Relaxed structures from a DFT study of an O vacancy near the interface of amorphous Al2O3 on ZnO(11-20)

They can include metastable forms and reference structures, such as a clean host or a free molecule. Learned potentials proposed many of the starting structures, and made any amorphous part.

A reaction's end (Al50H2O138Zn64, charge +2), relaxed in HSE06:
254
Lattice="11.2082 0 0 0 10.4233 0 0 0 24.4161" pbc="T T T"
Zn 7.51 2.729 0.24
O 3.95 7.179 0.501
O 9.713 1.771 0.593
O 7.559 4.673 0.62
Zn 3.832 5.178 0.598
O 7.55 10.071 0.578
Zn 9.542 10.248 0.619
O 1.871 4.642 0.733
O 3.786 2.091 0.826
Zn 1.877 2.646 0.785
O 9.463 7.302 0.826
Zn 1.993 7.919 0.761
Zn 7.627 7.97 0.811
O 2.003 9.818 0.805
Zn 3.744 0.083 0.92
Zn 9.321 5.275 0.954
O 6.728 2.113 2.167
Zn 6.647 5.227 2.206
Zn 6.719 0.152 2.293
Zn 10.36 2.541 2.273
O 4.742 4.665 2.263
O 6.684 7.226 2.341
Zn 4.826 7.827 2.251
O 4.871 9.816 2.335
Zn 1.032 10.411 2.34
O 1.046 1.979 2.369
Zn 4.878 2.697 2.373
O 10.406 4.542 2.381
Zn 1.037 5.249 2.44
O 1.111 7.199 2.423
Zn 10.466 7.836 2.432
O 10.376 9.79 2.362
Zn 7.61 2.638 3.839
O 3.905 1.977 3.926
O 9.465 1.975 3.929
O 7.58 4.614 3.889
Zn 3.876 5.24 3.925
O 3.905 7.219 3.904
O 7.598 9.812 3.904
Zn 2.028 2.582 3.956
O 2.025 4.565 3.979
Zn 9.453 5.188 3.997
O 9.479 7.17 4.009
Zn 2.038 7.846 4.011
Zn 7.61 7.823 3.959
O 2.022 9.815 3.984
Zn 3.899 10.413 3.956
Zn 9.467 10.419 3.975
O 6.702 1.967 5.497
Zn 4.838 2.594 5.534
Zn 10.415 2.573 5.535
O 4.815 4.577 5.539
Zn 6.686 5.2 5.518
Zn 4.828 7.803 5.547
Zn 6.697 10.406 5.549
O 1.075 1.955 5.568
O 10.421 4.555 5.6
Zn 1.078 5.188 5.577
O 1.088 7.167 5.62
O 6.694 7.18 5.596
Zn 10.42 7.788 5.613
O 4.829 9.777 5.574
O 10.406 9.77 5.608
Zn 1.067 10.399 5.581
O 3.895 1.944 7.148
Zn 7.639 2.556 7.109
O 7.631 4.539 7.136
O 9.502 1.926 7.177
Zn 2.03 2.566 7.152
O 2.029 4.546 7.192
Zn 3.893 5.183 7.153
Zn 9.495 5.16 7.215
O 3.899 7.161 7.194
Zn 2.028 7.782 7.22
Zn 7.63 7.778 7.205
O 2.013 9.756 7.206
O 7.618 9.754 7.192
Zn 3.888 10.383 7.177
Zn 9.486 10.368 7.24
O 9.5 7.142 7.256
Zn 4.875 2.566 8.712
Zn 6.712 5.159 8.733
O 1.1 1.92 8.792
O 6.724 1.908 8.757
Zn 10.435 2.522 8.773
O 4.84 4.548 8.786
Zn 1.077 5.163 8.77
Zn 4.846 7.773 8.795
O 4.824 9.744 8.805
Zn 6.704 10.345 8.827
Zn 1.054 10.362 8.789
O 10.433 4.508 8.861
O 1.096 7.139 8.883
O 6.716 7.135 8.874
Zn 10.429 7.761 8.86
O 10.398 9.735 8.91
O 3.963 1.951 10.344
Zn 7.676 2.486 10.336
Zn 2.113 2.568 10.306
O 7.67 4.479 10.323
O 9.532 1.831 10.414
O 2.026 4.55 10.395
Zn 3.905 5.158 10.377
Zn 2.072 7.763 10.433
O 2.021 9.722 10.401
Zn 3.898 10.386 10.4
Zn 9.521 5.12 10.473
O 3.923 7.134 10.455
O 9.547 7.095 10.523
Zn 7.676 7.746 10.458
O 7.592 9.699 10.475
Zn 9.477 10.247 10.595
Zn 10.511 2.442 11.94
Zn 6.755 5.097 11.924
O 6.786 1.782 12.034
O 1.195 1.903 12.004
Zn 4.916 2.504 11.969
O 4.888 4.535 12.04
Zn 1.154 5.123 12.037
Zn 1.101 10.322 11.984
Zn 4.839 7.786 12.073
O 4.743 9.753 12.053
O 10.5 4.42 12.212
O 6.693 7.065 12.236
Zn 10.421 7.614 12.224
O 1.181 7.123 12.341
O 10.519 9.605 12.261
Zn 6.7 10.152 12.25
O 7.863 4.085 13.139
O 3.651 1.733 13.245
O 8.163 9.194 13.234
O 2.472 4.311 13.255
O 9.392 1.617 13.442
Al 7.757 2.377 13.393
Al 2.12 2.59 13.387
O 9.212 6.49 13.363
O 2.469 9.523 13.357
Al 4.04 5.054 13.547
O 3.754 6.827 13.47
Al 9.394 4.766 13.632
Al 7.793 7.526 13.57
Al 2.262 7.728 13.624
Al 4.089 0.073 13.72
Al 9.687 9.888 13.997
O 5.67 10.108 14.342
H 0.46 5.663 14.421
O 0.766 2.944 14.49
O 0.108 0.335 14.565
O 6.862 2.029 14.839
Al 10.516 1.991 14.854
O 4.919 4.297 14.862
Al 1.644 10.02 14.927
H 11.203 5.763 15.012
O 10.137 8.436 15.05
O 9.61 3.76 15.092
O 7.46 7.282 15.298
O 1.624 8.231 15.257
Al 6.865 0.307 15.407
O 8.621 0.015 15.481
O 3.048 0.436 15.452
Al 1.386 4.114 15.744
O 2.656 5.476 15.829
Al 6.312 3.243 15.978
O 2.608 2.97 16.177
Al 8.935 7.707 16.183
Al 3.904 4.155 16.325
O 6.927 4.871 16.287
O 4.966 7.74 16.306
Al 0.234 7.97 16.345
Al 6.256 6.506 16.445
O 10.194 1.748 16.585
O 10.271 6.65 16.694
Al 3.375 1.512 16.935
Al 9.77 3.45 16.875
Al 3.423 6.769 16.912
O 4.871 2.704 16.952
O 0.213 4.289 17.003
Al 9.489 0.063 17.085
O 6.349 0.165 17.067
O 7.577 2.804 17.33
O 11.028 9.458 17.358
O 4.596 5.44 17.458
O 8.557 8.752 17.545
O 1.403 7.009 17.632
Al 5.008 9.11 17.621
O 3.922 0.03 17.88
Al 7.462 4.69 17.99
O 7.147 6.564 18.022
Al 11.127 5.835 18.108
Al 7.131 1.313 18.221
O 9.246 4.556 18.237
O 3.727 7.876 18.306
O 2.202 1.587 18.442
O 8.741 0.676 18.61
O 2.79 4.204 18.829
Al 7.557 8.086 18.842
Al 1.349 3.037 19.102
Al 4.513 4.552 19.057
Al 2.239 7.664 19.102
Al 11.044 8.971 19.079
O 6.082 9.07 19.104
Al 2.808 0.131 19.24
O 6.263 4.143 19.205
O 10.526 7.268 19.247
O 10.874 2.385 19.368
O 1.587 9.257 19.399
O 0.414 4.743 19.493
Al 9.991 3.932 19.832
O 6.319 1.475 19.868
Al 9.699 1.258 20.114
O 8.639 2.752 20.28
O 10.323 9.949 20.31
O 2.142 6.656 20.44
Al 5.722 10.266 20.409
Al 6.973 3.13 20.528
O 8.059 7.735 20.475
Al 2.285 4.828 20.648
O 3.925 10.313 20.65
O 4.175 4.781 20.771
Al 9.663 6.947 20.823
O 1.816 3.034 20.852
O 9.451 5.187 20.966
O 6.857 4.378 21.796
O 11.027 7.647 21.795
O 6.626 9.672 21.802
O 1.394 0.184 22.039
O 10.189 1.235 21.99
Al 10.892 9.982 22.038
Al 5.27 5.087 22.103
O 5.454 6.843 22.141
Al 1.592 7.107 22.131
Al 7.074 7.806 22.089
Al 1.661 1.99 22.205
O 1.811 5.293 22.334
Al 3.146 10.118 22.341
O 2.933 8.276 22.512
Al 8.636 4.931 22.571
O 3.309 1.579 22.711
O 8.545 6.839 22.681
O 8.758 3.272 23.097
Al 10.139 2.313 23.391
Al 4.578 7.93 23.395
O 0.694 2.828 23.48
O 4.615 4.171 23.485
O 10.196 9.254 23.491
O 6.123 1.581 23.604
O 10.29 5.31 23.608
Al 10.263 7.396 23.577
O 4.521 9.808 23.564
Al 6.36 10.176 23.581
Al 4.556 2.397 23.657
Al 0.841 5.07 23.75
O 6.409 8.259 23.77
O 0.88 6.98 23.912
